DFT results

Within r2SCAN+rVV10, the Pd-Ga compound PdGa5 (No. 140) (remark: doubtful) is found to have an average DOS within approximately ±0.4 eV of the Fermi level of 0.216 states/eV per atom. A Zr substitutional on Sc (Zr_Sc) (14-fold site) in Mg-Sc compound Mg5Sc3 (No. 65) (1/12 substitution) was studied in LDA, where its average DOS within approximately ±0.4 eV of the Fermi level equals 0.904 states/eV per atom. Nb2Mn3Ge (R-3m) was studied in SOGGA, where its average DOS within approximately ±0.4 eV of the Fermi level equals 1.044 states/eV per atom, its electron spin polarization in an energy window around EF equals 43.86 % and its highest spin magnetic moment among all atomic sites equals 1.085 Bohr magnetons. Within LDA, Zr substituting for Ta in D022 TaAl3 (I4/mmm) (1 in 9) is found to have an average DOS within approximately ±0.4 eV of the Fermi level of 0.206 states/eV per atom. Within HSE06, a Sn substitutional on Nb (Sn_Nb) (12-fold site) in Nb5Se4 (niobium selenide) (No. 87) (1/15 substitution) is found to have an average DOS within approximately ±0.4 eV of the Fermi level of 0.435 states/eV per atom. Within HISS, Fe6Ga2B (iron gallium boride) (No. 157) is found to have an average DOS within approximately ±0.4 eV of the Fermi level of 0.207 states/eV per atom, an electron spin polarization in an energy window around EF of -15.68 % and a highest spin magnetic moment among all atomic sites of 3.047 Bohr magnetons. Within SG4, the Ta-Mo-Zn-Ga compound Ta2MoZnGa (No. 26) is found to have an average DOS within approximately ±0.4 eV of the Fermi level of 0.363 states/eV per atom. Within r2SCAN-L, the Sc-Ag compound Sc2Ag (No. 12) is found to have an average DOS within approximately ±0.4 eV of the Fermi level of 1.460 states/eV per atom.